Computed values

[r2SCAN+rVV10] Ga2Ge2O6(C2O6) [C2/c]: calculated band gap = 4.0 eV
[DD-r2SCANH with spin-orbit coupling] Cd6TeSe5 [Pmm2]: calculated band gap = 1.5 eV
[r2SCAN+rVV10] Si₃S₄ [I4̄m2]: calculated band gap = 2.1 eV
[HSE06 with spin-orbit coupling] Cu₂CdGeTeSe₃ [Cm]: calculated band gap = 0.7 eV
[r2SCAN] Cu2TiO4 [P-1]: calculated band gap = 0.8 eV
[r2SCAN] alpha-quartz silica: calculated band gap = 6.6 eV [expt.: band gap = 9.0 eV (quartz, approximate)]
[r2SCAN] strontium titanate [C2/c]: calculated band gap = 4.7 eV [expt.: SrTiO3 (perovskite, Pm-3m): band gap = 3.25 eV (indirect)]
[HSE06] Zn₂OS [I4̄2d]: calculated band gap = 2.6 eV [expt.: ZnO0.5S0.5 (alloy): band gap = 2.6 eV (films by pulsed laser deposition and ALD)]
[r2SCAN+rVV10] Bi₄O₅S [P2/c]: calculated band gap = 1.4 eV
[HSE06] As₄TeO₁₃ [Imma]: calculated band gap = 2.6 eV
[HSE06] perovskite InCrO₃: calculated band gap = 3.1 eV
[r2SCAN] YGeRuO₆ [P3̄1c]: calculated band gap = 1.2 eV